First-principles data

[HSE06 ΔSCF] Al2O3 on cation-terminated In0.5Ga0.5As(001), O atom (bonded to 3 Al at 1.75 to 1.84 Å; 1.7 Å from the defect's centre; 2.2 Å into the amorphous Al2O3 from the interface) at an O vacancy (charge +2; 1.7 Å into the amorphous Al2O3 from the interface) in a stack (remark: atoms' shifts narrowly missed their lab check; one small model of the interface; the alloy is an ordered stand-in): O 1s core-level shift relative to the same atom in the defect-free structure = 2.95 eV
[HSE06 on r²SCAN geometries] bulk GaN (P63mc) in which calcium occupies 2.78% of the gallium positions (impurity density 1.2×10²¹ cm⁻³), neutral dopants on a regular lattice, r2SCAN cell of the dopant-free crystal, SOC off (remark: not checked against measurements; the valence band edge is ill-defined): doping-induced energy shift of the lowest VBM sublevel, minority spin = -0.087 eV, host VBM character of the lowest VBM-derived minority-spin level = 69 %, change in energy with doping of the next-to-lowest level split from the top of the valence band, for minority spin = 0.456 eV, VBM spectral weight in the second lowest of its split levels (minority spin) = 27 %
[r²SCAN molecular dynamics] chlorinated monoclinic HfO2(-111) with 2.3 terminal and 6.9 bridging Cl per nm², one impact of a neutral 50 eV Ar atom, θi = 0°, aim point 0.1 Å off the centre of the largest gap between the top atoms, impact parameters 0.14 Å to O (0.6 Å below the top) and 1.89 Å to Hf (0.1 Å below the top), T = 0 K, at the instant of maximum force on the projectile (remark: the slab is thin for this impact; one trajectory, not a mean): depth z of the projectile (z = 0 at the topmost host atom, z > 0 below) = -0.55 Å
[r²SCAN-D4/SMD//B3LYP-D4] water-induced Si–O bond scission in aqueous Si(OH)2F-OSiH3 (a molecular model of SiO2), associative route in pure H₂O, 4 explicit waters in addition to the reactants (remark: this method missed its lab check; in ωB97M-V/SMD it lies below a neighboring minimum, so is no barrier from that side): ΔG of TS2 vs. separated reactants (H transfer, 25 °C) = 28.2 kJ mol⁻¹
[r²SCAN] amorphous gallium-zinc oxide (1:1 Ga:Zn), Ga atom (bonded to 4 O; 2.70 Å from the defect) at interstitial H (charge -1; as a hydroxyl; nearest metals Zn at 2.2 Å, Zn at 2.5 Å, Ga at 2.7 Å, Ga at 2.8 Å and Ga at 3.0 Å) (remark: such values missed their lab check; a learned potential made the glass; metals trap two of the electrons; the sign means little, as η is near 1): C_Q(⁷¹Ga) = 11.6 MHz, EFG asymmetry parameter η = 0.99
[r²SCAN+rVV10 on rev-vdW-DF2 geometries] bare rutile TiO2(110), ordered monolayer of the carboxylic acid C13H26O2 (R-COOH → RCOO* + H*, R = dodecyl, H* on a surface anion) (remark: not checked against measurements; sensitive to the slab's thickness; a small difference, which magnifies errors): energy change per molecule added on taking the packing density from 2.61 to 3.49 per nm² (negative if energy is released) = -2.3 eV
[RPBE on r²SCAN geometries] TaSi2 (tantalum disilicide) (P6_222), Sb hopping between interstitial positions (remark: not checked against measurements): Em along [001] = 2.32 eV, 3D migration barrier = 2.81 eV, transition-state solution energy of Sb, highest saddle, vs. elemental bulk Sb = 8.04 eV
[rev-vdW-DF2] Al(CH3CH(CH2)CH3)2(Me-amd) adsorbate on the (Al,Ru)-terminated RuAl(110) slab, Me-amd: N,N'-dimethylacetamidinate (remark: this method missed its lab check): ΔE_ads (negative for stable adsorption) = -2.63 eV, formation energy relative to Al(s), CH4(g), NH3(g) and H2(g) = 5.81 eV
[binary-encounter-Bethe (BEB) theory on G0W0 levels//ωB97X-D3(BJ)] gaseous W(O)Me, name: methyloxotungsten (remark: not checked against measurements): total electron ionization cross section at 8 eV = 0.00622 Å², total electron ionization cross section at 10 eV = 0.381 Å², total electron ionization cross section at 12 eV = 1.02 Å², total electron ionization cross section at 15 eV = 2.41 Å², total electron ionization cross section at 20 eV = 4.88 Å², total electron ionization cross section at 30 eV = 7.96 Å²
[transition-state theory on RPBE with r²SCAN+rVV10's prefactor] one adsorbed chromium atom at a step with a triangular microfacet (B type) on the (111) surface of iridium (remark: the same calculation in r2SCAN+rVV10 missed its lab check on barriers): adatom jump rate per path on the terrace at 25 °C = 2.7e+09 s⁻¹, adatom jump rate per path on the terrace at 100 °C = 1e+10 s⁻¹, adatom jump rate per path on the terrace at 250 °C = 5e+10 s⁻¹, adatom jump rate per path on the terrace at 400 °C = 1.2e+11 s⁻¹
[r²SCAN+rVV10] Si dangling bond backed by two O and one Si near the SiO2/Si(110) interface, 1.4 Å into the amorphous SiO2 from interface 1, total charge 0, reaction: Si• + NH3 → Si-NH2 + H (remark: one path at one site in one model; the bonds that change differ from those named; the released atom ends up bonded, not free; only one step of a longer route, starting from an intermediate; not checked against measurements): reverse activation energy = 0.56 eV
[r²SCAN+rVV10] fivefold-coordinated site on GaF3(01-12), ligand transfer F* + B(CH3)3 → CH3* + BF(CH3)2, which hands CH3 to a top Ga atom (originally bonded to 5 F), simulation cell with a 2.01 nm² cross-section parallel to the surface (remark: not checked against measurements): adsorption energy E_ads prior to reaction, with negative values for exothermic adsorption = -0.82 eV, reaction energy at infinite separation of both reactants and products = -0.03 eV, ΔE from separated reactants to adsorbed products, prior to desorption = -1.18 eV, energy change on desorption of the gaseous product = 1.16 eV
[ωB97X-D3(BJ)] product complex of the gas-phase ligand exchange Ru(CH2CHCH2)2(cod) + Si2H6 → RuH(CH2CHCH2)(cod) + CH2CHCH2SiH2SiH3, singlet; cod: 1,5-cyclooctadiene: Si–C distance (bond formed in the reaction) = 1.91 Å, bond order (Mayer) of the Si–C bond formed on going from reactants to products = 1.01
[HISS] near-interface H interstitial in SiO2/Ge(001), 0.4 Å into the amorphous SiO2 from interface 2, bonded to 1 O at charge +1, bonded to 1 O at charge -1, Fermi level at the VBM of Ge, against H2 molecules (remark: one site in one model; the H stays a proton, with its electrons on the stack's own atoms; not checked against measurements): formation energy, charge state 0 = 0.96 eV
[HSE06-D3(BJ)//r²SCAN+rVV10] Si(110), with one H on each top Si atom, etch step (*Si)(*SiH)SiI2 → the surface without it + SiI2(g) (SiI2 leaving; once the site has reacted with 1 HI), 1.25 nm² cell (remark: its k-points omit Γ, so the gap may be too wide): vacuum-referenced energy of the slab's lowest unoccupied state after reaction and desorption of any volatile product = -3.27 eV
[HSE06 on r²SCAN geometries] amorphous In-Ga-Zn oxide (In:Ga:Zn = 1:4:1), O atom (bonded to 1 In and 2 Ga; 3.44 Å from the defect) at interstitial H (charge -1; as H on metal; nearest metals Ga at 1.6 Å, Ga at 2.1 Å, In at 3.1 Å, Ga at 3.3 Å and Ga at 3.4 Å) (remark: such values missed their lab check; a learned potential made the glass; usually not the lowest form at this charge; includes a lasting rearrangement of the glass): ¹⁷O quadrupolar coupling constant C_Q = 5.25 MHz
[ωB97M-V//ωB97X-D3(BJ)] gas-phase ion-pair formation e⁻ + SeMe(SMe) → SeMe⁻ + SMe⁺ (rearranged) + e⁻ (remark: not checked against measurements): Eth (thermochemical, 0 K) = 8.54 eV
[rev-vdW-DF2//r²SCAN+rVV10] OH-terminated amorphous InGaZnO4 (6.9 OH/nm²), reaction O-Hf(C5H5)(NMe2)2* + H2O → O-Hf(C5H5)(NMe2)(OH)* + HNMe2 (co-reactant's ligand exchange; following O-H* + HfCp(NMe2)3 → O-Hf(C5H5)(NMe2)2* + HNMe2; the grafted Hf is bonded to two O of the surface), cell cross-section 1.16 nm² parallel to the surface (remark: r2SCAN+rVV10 missed its lab check on barriers; a higher saddle may lie on the way; a lower path may exist; one patch of a glass that a learned potential made; the path ends above the lowest product, and the step's own rise may be far lower; the saddle may be that of another motion): overall barrier height, largest energy difference between any state and a later, higher one, counting desorption = 1.69 eV
[optB88-vdW//rev-vdW-DF2] the reaction TaI5* → TaI4* + I* on Al-terminated Al3Ta(110) precovered with 17.2 Al per nm², 1.4 nm² cell (remark: the same calculation in rev-vdW-DF2 missed its lab check on clean surfaces' barriers; the surface itself rearranges): activation barrier relative to the adsorbed reactant = 0.24 eV
[rev-vdW-DF2] Ru(acac)2(CO)2* → Ru(acac)2(CO)* + CO* on O-modified Ru(0001) (O coverage 7.5 nm⁻²), 1.59 nm² cell, acac: acetylacetonate: length of the breaking Ru-C bond in the transition state = 2.74 Å, magnitude of the imaginary frequency at the transition state in the rigid-slab approximation = 105 cm-1, q_Bader(ads) at the TS = -0.66 e, zero-point energy contribution to the forward activation barrier = -0.01 eV
[HSE06 on r²SCAN+rVV10 geometries] B1-phase GaN with Li occupying 12.5% and Si occupying 25% of cation sites, σ = 0, single SQS configuration, Ga30Si12Li6N48 (remark: not checked against measurements): valence band offset relative to the wurtzite phase (anion-aligned) = -0.53 eV, conduction-band offset relative to the wurtzite phase, aligned at the anions = -0.47 eV
[DD-PBE0] H interstitial in 4:1:1 (In:Sn:Zn) amorphous In-Sn-Zn oxide, structure 5, 150 atoms per cell (remark: a learned potential made the glass; not checked against measurements): depth of the (+1/-1) level below the conduction band edge with each charge state at its most stable site and only the hydride counted at -1 = -1.05 eV, E_CBM − ε(+1/-1), each charge state in its own ground-state site = -0.65 eV
[RPBE on r²SCAN geometries] Nb4N3 (I4/mmm), Pt dissolved, chemical potentials bounded by the elemental phases or spontaneous vacancy formation, competing compounds not considered (remark: the same calculation in r2SCAN missed its lab check): activation energy for Nb-vacancy-mediated diffusion at equilibrium under Nb-rich conditions, referenced to the most stable site = 4.28 eV, activation energy for Nb-vacancy-mediated diffusion at equilibrium under N-rich conditions, referenced to the most stable site = 2.91 eV
[RPBE ΔSCF on r²SCAN+rVV10 geometries] O(2×1)/W(110) with threefold-hollow adsorption at θ_O = 0.5, Zn atom (in C2H5Zn; bonded to C, and to 3 W of the surface) of the adsorbed product of the step ZnEt2 → ZnEt* + Et*, adsorbed at an areal density of 0.88/nm² (remark: its lab check passed, but had no case like this; its calibration, in a metal, may not carry over; the product may have lower forms): binding energy of the Zn 2p3/2 photoemission line (zero at the Fermi level, calibrated using one measured line) = 1021.38 eV
[r²SCAN ΔSCF on r²SCAN+rVV10 geometries] bare (100)-oriented germanium surface with asymmetric dimers in a primitive (2×2) pattern, Cl atom (bonded to Ti, and to Ge of the surface) of intact adsorbed TiCl4, adsorbed at an areal density of 0.78/nm² (remark: its lab check passed, but had no case like this): binding energy Eb of the chlorine 2p3/2 level with respect to the vacuum level of the surface without adsorbates (calibrated to one measured line) = 203.81 eV
[r²SCAN with a full core hole] non-crystalline In–Ga–Zn oxide with [In]:[Ga]:[Zn] = 1:2:1, O atom (neighbours Ga at 1.84 Å (which has 4 O), Zn at 1.93 Å (4 O), Zn at 1.96 Å (4 O)), defect-free, melt-quenched sample 8, broadened by 1 eV, energy scale aligned to the experimental peak of ZnO (remark: such values missed their lab check; a learned potential made the glass): O K-edge absorption threshold (taken at a cross-section of 0.25 Mb) = 532.23 eV, center of gravity of the O K-edge absorption from 528 to 548 eV = 538.64 eV, location of the 1st of 3 maxima in the O K-edge absorption cross-section = 534.1 eV, absorption peak position E_peak at the O K edge (peak 2 of 3) = 537.4 eV, energy of the 3rd of 3 peaks in the O K-edge XAS spectrum = 547.2 eV
[r²SCAN+rVV10] amorphous SiO2 (1.4 free OH per nm²), ligand transfer O* + SiF4 → O-SiF3* + F*, which hands F to a top Si atom (originally bonded to 4 O), simulation cell with a 1.45 nm² cross-section parallel to the surface (remark: one patch of a glass that a learned potential made; the site is in a strained three-membered ring; the surface is metastable, as it has a lower form): qTS(O) of the reacting atom (Bader) = -1.67 e, qTS(F) of the reacting atom (Bader) = -0.88 e
[PBEsol on rescaled r²SCAN geometries] Nb (Im-3m), free-standing 0.7 nm thick (110) film, 3 atomic layers, with 6.4 F atoms/nm² adsorbed in an ordered layer on the top face, 300 K, current along [1-1-1] (remark: not checked against measurements): ballistic Landauer conductance per width = 9.84 G₀/nm, area-specific ballistic conductance G_bal/A = 1.09 ×10¹⁵ S/m², ballistic conductance per unit area normalised by its bulk value = 0.571, conductivity relative to bulk at the same constant relaxation time = 0.409, ballistic conductance relative to the clean film along the same crystal direction = 0.717
[rev-vdW-DF2 with spin-orbit coupling] 5-layer stack of InSe in AbbA CaaC BccB CaaC AbbA stacking, registry given bottom first, anions in caps (remark: not checked against measurements): vacuum-aligned VBM (upper-side vacuum as zero, at 0.12 of the Γ-to-K path) = -5.563 eV, layer-projected weight of the valence band maximum (VBM) on layer 1 from the bottom = 11 %, layer-projected weight of the valence band maximum (VBM) on layer 2 from the bottom = 24 %, layer-projected weight of the valence band maximum (VBM) on layer 3 from the bottom = 30 %, layer-projected weight of the valence band maximum (VBM) on layer 4 from the bottom = 24 %, layer-projected weight of the valence band maximum (VBM) on layer 5 from the bottom = 11 %
[ωB97M-V/C-PCM//B3LYP-D4] aqueous-phase Si–N bond cleavage of Si(OSiH3)2(NH2)–NHSiH3 (silicon oxynitride cluster) by F⁻ in the presence of NH4⁺, associative mechanism, 3 additional explicit waters, preformed etchant complex at 1 mol/L (remark: this method missed its lab check): ΔG of the reactant complex vs. separated reactants (25 °C) = 34.9 kJ mol⁻¹, Gibbs free energy of the first transition state (Si-F bond formation) relative to the separated reactants at 25 °C = 40.6 kJ mol⁻¹, ΔG for forming the first intermediate, an adduct, from the separate reactants at 25 °C = 20.8 kJ mol⁻¹, ΔG of TS2 vs. separated reactants (H transfer, 25 °C) = 28.6 kJ mol⁻¹, relative Gibbs energy of the adduct INT2 (25 °C, separated reactants as zero) = 3.7 kJ mol⁻¹, Gibbs free energy of TS3 (Si-O bond formation) relative to the separated reactants at 25 °C = 38.1 kJ mol⁻¹
[G0W0@ωB97X-D3(BJ)//ωB97X-D3(BJ)] gaseous BCl2I, name: dichloroiodoborane (remark: not checked against measurements): binding energy of occupied level 9, counted from the highest, with levels of like energy grouped = 21.8 eV, binding energy of occupied level 10, counted from the highest, with levels of like energy grouped = 25.9 eV, binding energy of occupied level 11, counted from the highest, with levels of like energy grouped = 26.9 eV
[ωB97X-D3(BJ)] precursor complex for gas-phase protolysis, ZnCl2 + (CH3)2NNH2 → Zn(CH3N(CH3)NH)Cl + HCl, singlet state: zinc–chlorine distance for the bond that the reaction cleaves = 2.16 Å, Mayer bond order of the Zn–Cl bond broken in the reaction = 0.96, hydrogen–nitrogen distance for the bond that the reaction cleaves = 1.02 Å, Mayer bond order of the H–N bond broken in the reaction = 0.97, Zn–N distance (bond formed in the reaction) = 2.11 Å, bond order (Mayer) of the Zn–N bond formed on going from reactants to products = 0.43